Simulation summary

crystal & symmetry & case & functional & remark & result \\
\hline
Ga2NSb & No. 156 & +4.5% shear strain between [1-100] and [0001] & GGA-PBEsol & - & mean distance to the nearest neighbour 2.154 Å; shortest distance from N to its first shell of neighbours 1.950 Å; longest distance from N to its first shell of neighbours 2.101 Å \\
Pb3S2Sn3Te4 & No. 6 & -1% uniaxial strain along [100] & r²SCAN & - & volume 31 Å³ per atom \\
Nb3Te2 & I4/mmm & - & rev-vdW-DF2 & - & computed band gap 0.0 eV \\
C6H10INO2 & No. 2 & at 2 GPa & r²SCAN+rVV10 & doubtful & electron effective mass 2.94 electron masses \\
hexagonal Laves phase Mn2Co3Ge & P63/mmc & -1.5% biaxial strain in the (11-20) plane & PBEsol+DMFT & - & largest lasting moment of a d shell in the paramagnet 3.571 μB; largest instantaneous moment of a d shell 3.724 μB \\
Ag2GaSbSe4 & No. 42 & - & GGA-PBEsol & doubtful: it relaxed to a cell whose proportions differ from the given one's by over 8% & energy relative to the I-4 order -23.07 meV/atom \\
CrNb9 & P4/mmm & - & r²SCAN & - & density 8.527 g/cm³; mean distance to the nearest neighbour 2.805 Å; lattice constant a 3.244 Å; lattice constant c 16.44 Å; mean distance from the Cr site to its 8 nearest neighbours 2.732 Å \\
AlCoNi5 & No. 107 & - & GAM & - & magnetic moment 0.6 μB per atom \\
C18H8N4Se2 & No. 12 & at 1 GPa & rVV10 & - & volume 10 Å³ per atom \\
As6BiRb3Se12 & No. 147 & on the lattice of K3BiAs6Se12 & HSE06 & - & computed band gap 2.2 eV \\
Al8Fe4La & No. 139 & no spin & LDA & - & density of states within about 0.4 eV of the Fermi level 0.996 states/eV per atom \\
ordered Sb2Se0.5Te2.5 & No. 44 & at 4.5 GPa & r²SCAN & - & density of states within about 0.2 eV of the Fermi level 0.593 states/eV per atom \\